Pd2PtMg (P4/mmm) / optB88-vdW (remark: doubtful) / mean Fermi velocity 3.407 10⁵ m/s
ZnCdGe2Sb4 (I-4) / DFT-LDA / bulk modulus 53 GPa
WHf2Si6 (C222) / HSE06 hybrid DFT (remark: doubtful: it includes the strain energy of another functional's geometry) / formation energy -0.44 eV/atom
ScPtPdIn (Imm2) / WC / density of states within about 0.4 eV of the Fermi level 0.496 states/eV per atom
Nb2Sc5O12 (C2/m) / r2SCAN meta-GGA / lowest optical phonon at the zone centre (negative if imaginary) 100.6 cm⁻¹
B3 aluminium phosphide, applied [110]–[001] shear of +1.5% / DFT (PBEsol) / static dielectric constant 10.5; vs observed: unstrained AlP (F-43m): static permittivity 9.8 (300 K)
Cd3HgSb4As3P (R3m) / r2SCAN meta-GGA / volume 25.1 Å³/atom
V2B3 (Cmcm), +2% uniaxial deformation along [100] / DFT (PBEsol) (remark: without LO-TO splitting) / highest zone-center phonon frequency 951 cm-1
Au3Ag2 (C2/m), at 2 GPa / r2SCAN meta-GGA / lattice constant a 9.583 Å / lattice constant b 2.897 Å / lattice constant c 7.093 Å / density 15.61 g/cm³ / mean distance to the nearest neighbour 2.883 Å / shortest distance from Ag to its first shell of neighbours 2.882 Å
HfNbN2 (P63/mmc) / DFT (PBEsol) / bulk modulus 305 GPa
AlCsSe3 (Cc), biaxial ε_∥ = -0.8%, (001) plane / PBEsol+SOC / calculated band gap 1.73 eV
Cu3Ga2YO6 (C2/m) / DFT (PBEsol) (remark: doubtful: it relaxed to a cell whose proportions differ from the given one's by over 8%) / shear modulus (Hill average) 48.45 GPa / Young's modulus (Hill average) 131.0 GPa / highest zone-centre vibration of the computed cell 694.8 cm⁻¹ / energy of mixing from YCuO2 and GaCuO2 in the R-3m structure 51.39 meV/atom / Poisson's ratio (Hill average) 0.352 / longitudinal speed of sound in a polycrystal 6.026 km/s
Cd2Ba2P2O (I4/mmm) / WC / density of states within about 0.2 eV of the Fermi level 0.121 states/eV per atom
LiNaS2 (P-6m2) / DFT-LDA (remark: doubtful: this method may have relaxed the cell to another structure than the given one) / volume 18.6 Å³/atom
Ca2PdAu (Fm-3m), -1% biaxial strain in the (110) plane / SOGGA / density of states within about 0.2 eV of the Fermi level 0.464 states/eV per atom / mean Fermi velocity 6.903 10⁵ m/s / energy relative to the unstrained cell 1.542 meV/atom / mean in-plane stress, positive in tension -1.077 GPa
CoK2F2Br2 (C2/m), (001)-plane biaxial strain: +2%, cell clamped out of plane / r2SCAN+rVV10 (remark: doubtful: the cell isn't fully relaxed) / net magnetic moment 0.43 μB/atom